Calculated properties

Within GGA-PBE, the (10-10) face of Pb$_2$SnSeTe$_2$ (P-3m1) (11.8 Å film) is found to have a mean NN distance of 3.015 Å, an extent of the slab's atomic coordinates along the surface normal of 10.58 Å and a closest atom–atom distance of 2.898 Å.